Computed values

intermetallic NiCo₃Ru in Cmcm, orthorhombic | DFT-r2SCAN (remark: doubtful: it includes the strain energy of another functional's geometry) | formation energy referenced to the I4/mmm phases of NiRu₄ and NiCo₄: 100.7 meV/atom